| crystal | space group | case | method | remark | result |
|---|---|---|---|---|---|
| AlN | P6₃mc, no. 186 | ordered alloy with Sc substituting for 1 of 8 Al atoms, hexagonal wurtzite, P3m1-symmetric Al₇ScN₈ cell with no net charge, shear deformation in the (101̄0)[1̄21̄0] system, otherwise stress-free | r²SCAN | - | volume strain εV under 1.4% applied shear strain 0.0 %; volume strain εV under 3.5% applied shear strain 0.0 %; volume strain εV under 7% applied shear strain -0.2 %; volume strain εV under 10.5% applied shear strain -0.5 %; volume strain εV under 14% applied shear strain -1.0 %; volume strain εV under 17.5% applied shear strain -1.7 % |
| Ta | Im3̄m, no. 229 | (100) biaxial tension, equal in-plane strains, zero out-of-plane normal stress | r²SCAN | - | volume strain εV at 15% in-plane biaxial strain 14.6 %; volume strain εV at 15.2% in-plane biaxial strain 14.8 %; volume strain εV at 15.5% in-plane biaxial strain 14.9 %; volume strain εV at 15.8% in-plane biaxial strain 14.8 %; volume strain εV at 16% in-plane biaxial strain 14.0 % |
| TaN | Fm3̄m, no. 225 | under (110)[11̄0] shear, all other stress components relaxed | r²SCAN | in r2SCAN the structure is unstable, or nearly so, even before it's strained | volume strain εV under 14% applied shear strain 3.2 %; volume strain εV under 17.5% applied shear strain 4.4 % |
| GaN | P6₃mc, no. 186 | wurtzite-type, sheared along [11̄00] on (0001) with the remaining stresses relaxed to zero | r²SCAN | - | volume strain εV under 35.9% applied shear strain -3.2 %; volume strain εV under 36.8% applied shear strain -3.3 % |
| TiN | Fm3̄m, no. 225 | constant hydrostatic P = −2 GPa, tension ∥ [111], other σij relaxed, σ and ε referenced to the state under P alone | r²SCAN | - | relative change in volume ΔV/V0 under 1% tensile strain 0.5 %; relative change in volume ΔV/V0 under 2.5% tensile strain 1.3 %; relative change in volume ΔV/V0 under 5% tensile strain 2.7 %; relative change in volume ΔV/V0 under 7.5% tensile strain 4.2 %; relative change in volume ΔV/V0 under 10% tensile strain 5.8 %; relative change in volume ΔV/V0 under 12.5% tensile strain 7.4 % |
| Si | Fd3̄m, no. 227 | ordered alloy with C substituting for 1 of 16 Si atoms, neutral Si₁₅C supercell, space group F4̄3m, uniaxial tension along [111], all other stress components relaxed | r²SCAN | - | relative change in volume ΔV/V0 under 1% tensile strain 0.7 %; relative change in volume ΔV/V0 under 2.5% tensile strain 1.7 %; relative change in volume ΔV/V0 under 5% tensile strain 3.4 %; relative change in volume ΔV/V0 under 7.5% tensile strain 5.2 %; relative change in volume ΔV/V0 under 8.8% tensile strain 6.2 %; relative change in volume ΔV/V0 under 10% tensile strain 7.1 % |
| Ga₂O₃ | C2/m, no. 12 | monoclinic β-Ga₂O₃ type, a > c > b, β = 104°, under uniaxial compressive stress along [010] | r²SCAN | past the first instability in r2SCAN | ΔV/V0 at a compressive strain of 24% -13.7 %; ΔV/V0 at a compressive strain of 26% -15.3 %; ΔV/V0 at a compressive strain of 28% -16.6 %; ΔV/V0 at a compressive strain of 30% -17.6 % |
| CoSi₂ | Fm3̄m, no. 225 | C1 (fluorite) structure, balanced biaxial tensile strain in (111), out-of-plane lattice spacing relaxed | r²SCAN | - | volume strain εV at 0.8% in-plane biaxial strain 1.0 %; volume strain εV at 2% in-plane biaxial strain 2.6 %; volume strain εV at 4% in-plane biaxial strain 5.4 % |
| Mo | Im3̄m, no. 229 | under uniaxial tension along [100], all other stress components relaxed | r²SCAN | - | relative change in volume ΔV/V0 under 15% tensile strain 5.6 % |
| RuAl | Pm-3m | in hydrostatic tension | r²SCAN | run without spin, though a magnetic state lies lower at the highest stress; past the first instability in r2SCAN | engineering volume strain εV at a direction-averaged linear strain of 12% 40.5 %; engineering volume strain εV at a direction-averaged linear strain of 14% 48.2 %; engineering volume strain εV at a direction-averaged linear strain of 16% 56.1 %; engineering volume strain εV at a direction-averaged linear strain of 18% 64.3 %; engineering volume strain εV at a direction-averaged linear strain of 20% 72.8 % |
| Al | Fm3̄m, no. 225 | constant hydrostatic P = 4 GPa, tension ∥ [111], other σij relaxed, σ and ε referenced to the state under P alone | r²SCAN | past the first instability in r2SCAN | relative change in volume ΔV/V0 under 32.5% tensile strain 22.6 % |
| Ge | Fd3̄m, no. 227 | compressed along the [100] axis, cell otherwise free to relax | r²SCAN | - | ΔV/V0 at a compressive strain of 0.8% -0.4 %; ΔV/V0 at a compressive strain of 2% -0.9 %; ΔV/V0 at a compressive strain of 4% -1.8 %; ΔV/V0 at a compressive strain of 6% -2.6 %; ΔV/V0 at a compressive strain of 8% -3.3 %; ΔV/V0 at a compressive strain of 10% -4.0 % |
| GaAs | F4̄3m, no. 216 | under uniaxial tension along [210], all other stress components relaxed | r²SCAN | - | relative change in volume ΔV/V0 under 15% tensile strain 7.5 %; relative change in volume ΔV/V0 under 17.5% tensile strain 8.6 %; relative change in volume ΔV/V0 under 20% tensile strain 9.5 %; relative change in volume ΔV/V0 under 22.5% tensile strain 10.2 %; relative change in volume ΔV/V0 under 25% tensile strain 10.2 %; relative change in volume ΔV/V0 under 27.5% tensile strain 10.3 % |